Calculated properties

Q: What does PBEsol give for Hg1 La2 Pt2 (Immm) (at the lattice parameters of La2Pt2Zn)?
A: The lowest optical-branch frequency at the BZ center (negative for an imaginary mode) is 50.41 cm^-1.

Q: What does PBEsol+DMFT give for Co4 Hf3 V1 (Im-3m)?
A: The calculated bandgap is 0.00 eV.